At the GGA-PBEsol level, CsSnBrCl2 perovskite in P4/mmm shows an incompressibility of 25 GPa. At the LDA level, a two-dimensional structure of ZrS2 (two layers, turned 180°, S over Zr) (remark: doubtful) shows an ionization potential (IP) of 6.55 eV. According to GGA-PBE, YBiSc2O6 in P-3m1 (1 + 1 superlattice) has a m_e* of 0.48 m_e. According to PET-OMAD-S (machine-learned potential), PdPtGeSi in Pm (1 + 1 superlattice) has a G_H of 57.60 GPa, a Hill-averaged Young's modulus of 154.1 GPa and a highest zone-center phonon frequency of the computed cell of 378.1 cm^-1.